B(O) in corundum-type gallia was studied in r2SCAN with HSE06 band edges (remark: an unsure finite-size correction; such peaks were too low in GaN), where its emission peak if radiative (electron capture at charge +5) equals 1.03 eV.
N₂O on OH/H-terminated Si(100)-(2×1), one of each per dimer, with the OH groups all on one side of the dimer row (molecularly adsorbed at 0.85 per nm²) was studied in rev-vdW-DF2//r2SCAN+rVV10 (remark: not checked against measurements; at best metastable, as a reacted form is lower in r2SCAN+rVV10), where its adsorption energy (negative if bound) equals -0.24 eV.
An O atom (bonded to 1 In and 2 Zn; 3.16 Å from the defect) at interstitial H (charge -1; as H on metal; nearest metals Zn at 1.7 Å, In at 2.2 Å, In at 2.2 Å, Ga at 2.9 Å and In at 3.3 Å) in amorphous InGaZnO4 of low density (4.75 g/cm³) was studied in r2SCAN meta-GGA (remark: not checked against measurements; a learned potential made the glass; usually not the lowest form at this charge; includes a lasting rearrangement of the glass; without the cell's charged background, about 0.2 eV higher per unit of positive charge; with the core hole its sign may differ), where its initial-state O 1s binding-energy shift (relative to its element's mean in the defect-free film) equals -0.49 eV and its initial-state O 1s binding-energy shift (relative to the same atom without the defect) equals -0.21 eV.
an orthorhombic (Pca2_1) Hf₀.₅Zr₀.₅O₂(111) ferroelectric capacitor with Ru(0001) electrodes at zero bias (6 cation planes thick, ordered alloy, hcp Ru strained to fit the film, abrupt single-domain model, polarization counted from cubic fluorite, polarized from bottom to top, with one added O atom just under cation plane 2 from the bottom (by its place in the cubic fluorite), one per 45 Å², neutral cell) was studied in PBEsol with a finer k-mesh on r2SCAN+rVV10 geometries (remark: not checked against measurements; the defect is spread over several sites), where its formation energy of the added O (relative to O2 at 0 K, uncorrected) equals -1.80 eV.
Within r2SCAN+rVV10, the reaction F* + H* → HF(g) (recombinative desorption) at two bonded surface atoms (Si-F and Ge-H) on Si(110) slab with the remaining surface sites capped by H atoms (simulation cell of area 1.25 nm²) (remark: its k-points omit Γ, so the gap may be too wide) is found to have a highest occupied level of the slab (before the step, relative to vacuum) of -5.44 eV, a lowest unoccupied level of the slab (before the step, relative to vacuum) of -3.36 eV and a highest occupied level of the slab (after the step, with any gaseous product gone, relative to vacuum) of -5.25 eV.
adsorbed Ag cluster of size n = 4 on Ag(111) (best structure from the search, no reaction with the substrate) was studied in r2SCAN+rVV10 (remark: this method missed its lab check), where its binding energy per atom against isolated adatoms (positive if bound) equals 0.24 eV, its energy to detach one atom as an isolated adatom equals 0.49 eV, its energy per atom relative to the bulk metal equals 0.53 eV, its binding energy per atom against free atoms (positive if bound) equals 2.64 eV and its energy to split into adsorbed clusters of 2 and 2 atoms equals 0.69 eV.
Within harmonic transition-state theory on r2SCAN+rVV10//rev-vdW-DF2, the dissociation of adsorbed cyclo[CH(O)CHCHCHCHCH] into adsorbed C₆H₆ and O on the Ru(0001) surface (remark: the same calculation in rev-vdW-DF2 missed its lab check on barriers) is found to have a log10 of the forward rate constant in s⁻¹ (200 °C) of 8.0, a log10 of the forward rate constant in s⁻¹ (300 °C) of 8.9, a log10 of the forward rate constant in s⁻¹ (400 °C) of 9.6 and a log10 of the backward rate constant in s⁻¹ (300 °C, per site at unit coverages) of -5.4.
One H2 molecule in Si₂₇C₁₈O₄₅H₅₄ supercell representing low-k OSG (SiCOH) with 2 terminal methyls per 3 Si (diffusion bottleneck in a single cell, its center 1.58 Å from the closest atom of the guest-free glass, closest contact d(H···H) = 2.11 Å) was studied in r2SCAN+rVV10 (remark: not checked against measurements; the glass is a bond-switching model), where its barrier to permeation (highest point of the easiest path through the glass, relative to the free gas) equals 0.06 eV, its barrier to diffusion (highest point of the easiest path through the glass, relative to the lowest site) equals 0.17 eV and its zero-point correction to the barrier to permeation equals 0.07 eV.
Within DFT (PBEsol), w-Al₀.₆₇Sc₀.₃₃N with 12.5% Si and 4.17% compensating vacancies on the cation sublattice (cell and ions relaxed to zero stress, one Al₂₄Sc₁₆Si₆N₄₈ SQS cell, single ferroelectric domain) (remark: not checked against measurements) is found to have a piezoelectric constant e33 of 2.30 C/m², a piezoelectric constant e31 of -0.51 C/m², a piezoelectric constant e15 of -0.28 C/m² and a piezoelectric constant e31,f of a clamped film of -1.84 C/m².
Within r2SCAN meta-GGA, a Zn atom (bonded to 4 O; to 5 O without the defect; 2.10 Å from the defect) at an O vacancy (charge 0; the missing O was bonded to 2 In and 2 Zn; nearest metals Zn at 2.1 Å, In at 2.3 Å, Zn at 2.3 Å, In at 2.5 Å and Zn at 2.9 Å) in amorphous mixed oxide of indium, gallium and zinc in the atomic proportions 5:1:6 (remark: such values missed their lab check; a learned potential made the glass; it may ionize in a larger cell) is found to have a quadrupole coupling C_Q of ⁶⁷Zn of 23.8 MHz and a field-gradient asymmetry η of 0.64.
gadolinium-doped tetragonal Hf₀.₅Zr₀.₅O₂ (space group P42/nmc) with Gd on 6.25% of its cation sites and compensating vacancies on 1.56% of its O sites (epitaxial constraint: polar phase (111), biaxial strain +1%, orientation of lowest energy for this phase, 1 SQS, Hf₁₅Zr₁₅Gd₂O₆₃) was studied in HSE06 on r2SCAN+rVV10 geometries (remark: not checked against measurements; the tetragonal cell is distorted, and is tetragonal only on average; 4f levels left out), where its calculated band gap (counting any defect levels) equals 5.69 eV.
Within r2SCAN+rVV10, P21/c ZrO₂ with 6.25% of the cations replaced by Gd, charge-balanced by O vacancies at 1.56% site concentration (σ = 0, single SQS configuration, Zr₃₀Gd₂O₆₃) is found to have a mean Bader charge of Gd of 2.20 e, a mean Bader charge of Zr of 2.68 e and a mean Bader charge of O of -1.35 e.
Ru(EtCp)2 adsorbed on bare TiN(100) (molecularly adsorbed at 0.86 per nm²) was studied in r2SCAN+rVV10, where its shortest bond from adsorbate C to surface Ti equals 2.78 Å and its largest change in Ru-C bond length on adsorption equals 0.021 Å.
Within r2SCAN-D4//ωB97X-D3(BJ), the gas-phase electron-impact dissociative ionization WOI₂ + e⁻ → O⁺ + WI₂ + 2e⁻ (remark: not checked against measurements) is found to have a thermochemical threshold energy at 0 K of 21.48 eV.
a shorted capacitor of polar (Pca21) Hf0.5Zr0.5O2 (001) between Mo(110) electrodes (8 cation planes thick, ordered alloy, bcc Mo strained to fit the film, abrupt single-domain model, polarization counted from cubic fluorite, with 1/6 O removed for each outermost cation at its top interface, at the top electrode) was studied in TASK on r2SCAN+rVV10 geometries (remark: the same calculation in r2SCAN+rVV10 missed its lab check; includes any change in the interface's bonding), where its change in the electron barrier on polarization switching (pointing away from the electrode minus toward it) equals 0.18 eV.
Within binary-encounter-Bethe (BEB) theory on Hartree-Fock orbitals with an ωB97M-V threshold, gaseous GaMe2(PH3) (name: dimethyl(phosphine)gallium) (remark: not checked against measurements) is found to have a total electron-impact ionization cross section at 8 eV of 0.574 Å², a total electron-impact ionization cross section at 10 eV of 1.10 Å², a total electron-impact ionization cross section at 12 eV of 1.85 Å², a total electron-impact ionization cross section at 15 eV of 3.21 Å², a total electron-impact ionization cross section at 20 eV of 6.58 Å² and a total electron-impact ionization cross section at 30 eV of 10.9 Å².
Within r2SCAN meta-GGA, Sc-substituted ZnO (P63mc, Zn-site dopant fraction 6.25%, dopant concentration 2.6×10²¹ cm⁻³) (periodic dopants in the neutral charge state, lattice vectors of the r2SCAN-relaxed undoped host) (remark: not checked against measurements) is found to have a mean linear lattice strain if the cell were freed of 0.698 %, a lattice strain along c if the cell were freed of 0.422 %, a lattice strain perpendicular to c if the cell were freed of 0.837 %, a linear lattice strain per dopant density of 2.64 Å³ and a calculated change in the band gap from the dopants' lattice strain alone of -0.026 eV.
P21/c ZrO₂ with 3.12% of the cations replaced by Sr, charge-balanced by O vacancies at 1.56% site concentration (epitaxial constraint: polar phase (001), biaxial strain +2%, orientation of lowest energy for this phase, 1 SQS, Zr₃₁SrO₆₃) was studied in r2SCAN+rVV10, where its effective coordination number of Sr equals 5.8, its mean bond length of Sr equals 2.394 Å, its effective coordination number of Zr equals 6.6, its mean bond length of Zr equals 2.137 Å, its effective coordination number of O equals 3.4 and its mean bond length of O equals 2.141 Å.
Within ωB97M-V//ωB97X-D3(BJ), Cl atom loss from the rearranged gas-phase CoCl₃⁺ ion to give CoCl₂⁺ (remark: not checked against measurements) is found to have a dissociation energy at 0 K of 1.88 eV.
Within HSE06 on r2SCAN geometries, slip by 1/3[1-100] on the (0001) plane in cadmium(II) sulfide (P6₃mc) (glide set, ε⊥ = −3% (tension positive), work against the corresponding fixed normal stress included) (remark: not checked against measurements) is found to have a unstable stacking fault energy (relaxed only along the normal) of 701 mJ/m² and a fault energy after the whole slip (relaxed only along the normal) of 18.6 mJ/m².
Within DD-r2SCAN, F on O's site next to a vacancy of N in Si2N2O (Cmc21) (in its lowest form at each charge) (remark: not checked against measurements) is found to have a transition level above valence band (-1/-2) of 6.02 eV, a pressure coefficient of the transition level's height above the valence band (-1/-2) of 27 meV/GPa and a pressure coefficient of the transition level's depth below the conduction band (-1/-2) of 36 meV/GPa.
the gas-phase dissociation Nb(NMe2)5⁺ → Nb(NMe2)4 + NMe2⁺ was studied in ωB97M-V//ωB97X-D3(BJ) (remark: not checked against measurements; a ground state's spin is unsure; the ion is taken intact, though it has a lower isomer), where its dissociation energy at 0 K equals 4.73 eV.
An O atom (bonded to 3 In; 3.19 Å from the defect) at interstitial H (charge -1; as a hydroxyl; nearest metals In at 2.6 Å, In at 2.7 Å, In at 3.0 Å, In at 3.2 Å and In at 3.2 Å) in a-In₂O₃ was studied in HSE06 on r2SCAN geometries (remark: such values missed their lab check; a learned potential made the glass; it may ionize in a larger cell; metals trap two of the electrons, and in HSE06 such forms are almost never as stable as charge +1; includes a lasting rearrangement of the glass), where its quadrupole coupling C_Q of ¹⁷O equals 3.97 MHz.
perovskite-type BaSnO₃ ((110) film at +2% biaxial strain, space group Ibam) was studied in DFT (PBEsol) (remark: not checked against measurements; its symmetry isn't settled), where its lowest zone-center optical phonon (20-atom cell, no LO-TO splitting) equals 23 cm-1 and its highest zone-center optical phonon (20-atom cell, no LO-TO splitting) equals 694 cm-1.